C$_{18}$H$_{12}$F$_4$ (P-1)
functional: HSE06+D3(BJ)
calculated smallest direct gap: 2.315 eV

CdZrF6 (R-3)
functional: MS-B86bl
calculated smallest direct gap: 6.690 eV